First-principles data

Crystal & Symmetry & Theory & Remark & Result \\
\hline
Sr$_4$AlTaO$_8$ & Cmmm, orthorhombic & r²SCAN & - & volume 13.5 Å³/atom \\
K2ScPuTe4 & P2/m & r2SCAN+rVV10 & - & sizes of spin moments (with spin-orbit coupling, Pu) 4.77 μB \\
Na$_2$CaNpCl$_8$ & P2/m, monoclinic & r2SCAN+rVV10 & - & volume 27.3 Å³/atom \\
Li$_5$CeTe$_4$ & Immm, orthorhombic & r2SCAN+rVV10 & - & electron density of states mass 15 m_e; effective density of conduction states at 300 K 1.4e+21 per cm³; distance to the next conduction band of its spin 0.00 eV; hole density of states mass 26 m_e; effective density of valence states at 300 K 3.3e+21 per cm³; distance to the next valence band of its spin 0.57 eV \\
DyErO$_2$Br$_2$ & P4mm, tetragonal & r2SCAN+rVV10 & 4f levels left out & calculated band gap 4.84 eV \\
CsAg$_2$YCl$_6$ & R3, rhombohedral & r2SCAN+rVV10 shifted to the HSE06 gap & - & onset of direct absorption at 1 per μm 4.80 eV; calculated onset above band gap 0.92 eV; onset of direct absorption at 10 per μm 4.99 eV; direct absorption at 589 nm 0.00 per μm; efficiency of an ideal solar cell 0.5 μm thick by direct absorption 0.0 % \\
ScMg2In4 & Cmmm & r²SCAN & - & formation energy -0.24 eV/atom \\
SrEuMnO$_4$ & I4mm, tetragonal & r2SCAN+U & - & calculated band gap 0.00 eV \\